First-principles data

With r²SCAN, we obtain for neutral He_i in ScNiF5 (scandium nickel fluoride) [C2/c, No. 15] (28-site supercell) (remark: not the ground state) a calculated maximum gap around the Fermi energy of 3.062 eV and a calculated gap between the highest occupied and lowest unoccupied levels of 3.062 eV.

With HSE, we obtain for AsIn6Sb5 [C2, No. 5] a calculated maximum gap around the Fermi energy of 0.325 eV and a calculated gap between the highest occupied and lowest unoccupied levels of 0.325 eV.